| Compound | Space group | Method | Result |
|---|---|---|---|
| AgGeF5 | C2/c | r²SCAN | mean phonon frequency (Ag) 79 cm-1; mean phonon frequency (Ge) 302 cm-1; mean phonon frequency (F) 326 cm-1 |
| IrAsS | Pca2_1 | r²SCAN | mean phonon frequency (Ir) 162 cm-1; mean phonon frequency (As) 241 cm-1; mean phonon frequency (S) 345 cm-1 |